DFT results

According to r2SCAN meta-GGA, Zn2GeS4 in I-42m has a calculated band gap of 3.0 eV. At the r2SCAN+rVV10 level, a TaNi3(001)/CuAl(10-1) stack shows a work of separation of 4.15 J/m², a shortest distance across of 2.26 Å and a contact potential of 0.438 eV.